{"compound": "HgTaNi₂", "space_group": "P4/mmm", "method": "SevenNet-l3i5 (machine-learned potential)", "remark": "without LO-TO splitting", "highest phonon wavenumber at q = 0 (without LO–TO splitting) [cm^-1]": 216}
{"compound": "Mg₃STe₂", "space_group": "Imm2", "method": "PET-OMat-S (machine-learned potential)", "remark": "without LO-TO splitting", "highest phonon wavenumber at q = 0 (without LO–TO splitting) [cm^-1]": 316}